First-principles data

PBEsol predicts that CoNi7Ge4Si4 (Pm, #6) (+2% biaxial strain in the (010) plane) has a mean density of states in a window of roughly ±0.4 eV centred on E_F of 0.305 states/eV per atom, a strain energy per atom of 1.522 meV per atom and an avg. in-plane stress (+ = tension) of 1.051 GPa.
AM05 gives Ga2BAs3 (P3m1, #156) a calculated direct gap E_g,dir of 0.269 eV.